According to HSE06 ΔSCF on r2SCAN+rVV10 geometries, an N atom (in H7HfIN3Si; bonded to 2 H and Hf; accepting an H bond from N; one of 2 alike) of the adsorbed product of the step Hf-N-H* + SiH2I2 → Hf-N-SiH2I* + HI (earlier: HfCl4 binds at N-H and loses Cl as HCl, then NH3 replaces the grafted group's Cl with NH2, releasing HCl (three times)) on NH$_2$- and NH-covered beta-phase Si$_3$N$_4$(0001) (6.0 and 6.0 per nm², respectively) (surface coverage 0.67 nm⁻²) (remark: its lab check passed, but had no case like this; the product may have lower forms) has a N 1s binding energy (referenced to the vacuum level of the adsorbate-free surface, calibrated to one measured line) of 400.77 eV and a N 1s core-level shift with respect to the substrate line of 0.34 eV.

According to PBEsol ΔSCF on r2SCAN+rVV10 geometries, an N atom (in C7H13HfN2; bonded to 2 H and Hf; accepting an H bond from O) of the adsorbed product of the step O-Hf(C5H5)(NMe2)2* + NH3 → O-Hf(C5H5)(NH2)(NMe2)* + HNMe2 (earlier: HfCp(NMe2)3 binds at O-H and loses NMe2 as HNMe2) on low-cristobalite SiO$_2$ (101) facet terminated by single silanols at 4.9/nm² (surface coverage 0.61 nm⁻²) (remark: its lab check passed, but had no case like this; the product may have lower forms) has a N 1s binding energy (referenced to the vacuum level of the adsorbate-free surface, calibrated to one measured line) of 403.85 eV.